ordered Mg0.75Cd0.25O (Cmmm), oxygen-site nitrogen (next to 1 Cd and 5 Mg), 1 of 16 replaced
functional: PBEsol
net spin magnetic moment per cell: 1 μB
largest local magnetic moment (spin contribution): 0.457 μB

FeGa3 (iron trigallide) (P42/mnm), gallium-site sulfur (3-fold site), 1 of 24 replaced
functional: PBEsol
remark: doubtful: the moment doesn't fit the electron count, so bands are partly filled on this k-mesh
net spin magnetic moment per cell: 0.704 μB
largest local magnetic moment (spin contribution): 0.223 μB

cubic calcium fluoride, calcium-site cerium, 1 of 8 replaced
functional: PBEsol
net spin magnetic moment per cell: 1.926 μB
largest local magnetic moment (spin contribution): 1.295 μB

SrHgO2 (R-3m), neutral Hg vacancy, 28-atom cell
functional: r2SCAN
net spin magnetic moment per cell: 2 μB
largest local magnetic moment (spin contribution): 0.725 μB

Sn3HfS6Se2 (Pm), neutral vacancy on the selenium sublattice (site 2 of 2), cell size N_atoms = 24
functional: optB86b-vdW
net spin magnetic moment per cell: 0.001 μB
largest local magnetic moment (spin contribution): 0.000 μB

GaAl3P3Sb (P3m1), Zn substituting for Ga, 1 in 4
functional: LDA
remark: doubtful
net spin magnetic moment per cell: 0.000 μB
largest local magnetic moment (spin contribution): 0.000 μB

barium tungsten nitride (BaWN3) (P1), neutral vacancy on the barium sublattice (site 1 of 2), cell size N_atoms = 30
functional: DSH
remark: doubtful: the run may have ended in a false, metastable or unconverged electronic or spin state
net spin magnetic moment per cell: 2 μB

CoNi2CuAl4 intermetallic (P4mm), neutral nickel-on-aluminum antisite (next to 6 Al, 4 Cu and 4 Ni), cell size N_atoms = 32
functional: PBEsol
remark: doubtful
net spin magnetic moment per cell: 1.544 μB

Ni2GeO4 (Fd-3m), Hf substituting for Ni, 1 in 8
functional: r2SCAN
remark: doubtful: the moment doesn't fit the electron count, so bands are partly filled on this k-mesh
net spin magnetic moment per cell: 12.29 μB
largest local magnetic moment (spin contribution): 1.640 μB

K4Na2AsBi (P-6m2), arsenic-site tellurium, 1 of 4 replaced
functional: LDA
remark: doubtful
net spin magnetic moment per cell: 0.002 μB
largest local magnetic moment (spin contribution): 0.000 μB

HfV2O7 (Pa-3), In substituting for V, 1 in 8
functional: DD-RSH-CAM
net spin magnetic moment per cell: 2 μB
largest local magnetic moment (spin contribution): 0.525 μB

ordered GeS1.5Se0.5 (Cm), sulfur-site phosphorus (site 2 of 3), 16.7% P doping
functional: LDA
net spin magnetic moment per cell: 1 μB
largest local magnetic moment (spin contribution): 0.673 μB

potassium iridium oxide (K4IrO4) (C2/m), oxygen-site nitrogen, 1 of 16 replaced
functional: r2SCAN+D3(BJ)
net spin magnetic moment per cell: 9 μB
largest local magnetic moment (spin contribution): 1.354 μB

CoSb2-type iridium pernitride, iridium-site platinum, 1 of 12 replaced
functional: PBEsol
remark: doubtful: the cell isn't fully relaxed
net spin magnetic moment per cell: 0.969 μB
largest local magnetic moment (spin contribution): 0.261 μB

potassium copper carbide (KCuC2) (P42/mmc), neutral vacancy on the carbon sublattice, cell size N_atoms = 32
functional: r2SCAN
net spin magnetic moment per cell: 2 μB
largest local magnetic moment (spin contribution): 0.727 μB

calcium bismuth titanium oxide (CaBi2TiO6) (R3), bismuth-site hafnium (3-fold site), 1 of 6 replaced
functional: LDA
net spin magnetic moment per cell: 1 μB
largest local magnetic moment (spin contribution): 0.270 μB